Calculated properties

SrRuO4 (space group I41/a), bands: r2scan, kelvin: 600 / r²SCAN+DMFT on the frontier bands at 600 K, paramagnetic / paramagnetic DMFT energy gap in a low-energy model of the frontier bands: 3.6 eV / single-axis long-lived local moment of the paramagnetic phase with the frontier bands treated in DMFT: 2 μ_B